DFT results

DFT-HSE06 run on BaHgAsF [P4/nmm, #129] finished: volume = 23 A^3/atom